formula & symmetry & case & functional & remark & result \\
\hline
reaction TiCpCl3* → Ti(cyclo[CCHCHCHCH])Cl3* + H* on Al-terminated γ-TiAl(110) precovered with 17.5 Al per nm² & - & 1.37 nm² surface supercell & r²SCAN+rVV10//rev-vdW-DF2 & the same calculation in rev-vdW-DF2 missed its lab check on clean surfaces' barriers; the barrier may be too low, as DFT didn't follow the whole path; the saddle is mainly another motion than the bond's breaking; the slab's lower magnetic state isn't used & transition-state energy relative to the gas-phase reactant 0.03 eV \\
monoclinic ZrO2 & P21/c & Nb on Zr's site next to interstitial H, in its lowest form at each charge & DFT (r2SCAN) & not checked against measurements & (+/0) defect level above the top of the valence band 2.69 eV; ∂(ε(+1/0) − E$_{VBM}$)/∂P 1 meV/GPa; pressure dependence of the (+1/0) level depth below E$_{C}$, d(E$_{C}$ − E$_{T}$)/dP 0 meV/GPa \\
amorphous Si3N4 with 4.3 NH2 and 4.3 NH per nm² & - & band of the symmetric C-H stretch of CH3 bonded to Si (3 modes per cell) at the reacting site after the step N-H* + SiMe3(NMe2) → N-SiMe3* + HNMe2, 1.2 nm² cell & r²SCAN+rVV10 & one small patch, and a learned potential made the glass; the product may have lower forms & d$_{avg}$ of the bonds involved in the stretching mode 1.095 Å; axial component of the bond's Cartesian interatomic force constant 29.8 eV/Å² \\
vacancy-compensated Be-doped Pca2₁ ZrO$_{2}$, Be on 3.12% of cation sites and vacancies on 1.56% of O sites & - & (111) thin film, in-plane biaxial strain +2%, one Zr$_{31}$BeO$_{63}$ quasirandom supercell, homogeneous ferroelectric switching along the Pbcm path in which O²⁻ penetrates the cation planes & DFT (r2SCAN) & the same calculation in r2SCAN+rVV10 missed its lab check; real films switch at far lower fields & forward intrinsic coercive field (maximum-slope estimate from the switching path) 16.9 MV/cm; intrinsic coercive field from the maximum slope of the switching path, backward 16.1 MV/cm \\
a-In-Ga-O (cation ratio In:Ga = 1:1) & - & O atom (bonded to 1 In and 2 Ga; 2.64 Å from the defect) at an O vacancy with one H 2.1 Å away (charge -1; as H on metal; the missing O was bonded to 3 Ga; the metals nearest to the vacant site are Ga at 1.7 Å, In at 1.7 Å, Ga at 2.7 Å, Ga at 3.3 Å and Ga at 3.4 Å) & HSE06 on r²SCAN geometries & such values missed their lab check; a learned potential made the glass; metals trap two of the electrons, and in HSE06 such forms are almost never as stable as charge +1; includes a lasting rearrangement of the glass & ¹⁷O quadrupole coupling C_Q (eQV_zz/h) 5.01 MHz \\
Ru & #194 & ordered alloy with Mn substituting for 1 of 16 Ru atoms, P$\bar{6}$m2 Ru$_{15}$Mn cell, zero net charge, [0001] tensile loading, transverse and shear stresses relaxed & DFT (r2SCAN) & - & transverse strain ε_[2$\bar{1}$$\bar{1}$0] under an applied tensile strain of 11.2% -1.8 %; transverse strain ε_[2$\bar{1}$$\bar{1}$0] under an applied tensile strain of 12.5% -2.1 %; transverse strain ε_[2$\bar{1}$$\bar{1}$0] under an applied tensile strain of 15% -2.5 %; transverse strain ε_[2$\bar{1}$$\bar{1}$0] under an applied tensile strain of 17.5% -2.8 % \\
GaP & - & defect pair of a Te atom occupying a P lattice site and an O atom occupying a P lattice site, charge +1, spin 1/2, about C1 symmetry, nucleus: P with 4 Ga at 2.34 to 2.36 Å, 2.36 Å from the atom with the most spin & PBEsol on HSE06 geometries & this charge is never the stable one & local spin population from Voronoi analysis 0.046 electrons \\
manganese at the coincidence-lattice interface between the (0001) face of Ru and the (001) face of TiN & - & 1.01 nm² of interface per solute atom, surface cell ratio 16:11, relative rotation 4.3°, residual TiN strain 3.1% / -0.2% & RPBE & the same calculation in r2SCAN missed its lab check; an idealized interface, with no sites tried inside the TiN & Δ(2γ_int) per solute atom in the Rice-Wang model, solute on the Ru fracture surface (negative = embrittling) 0.03 eV \\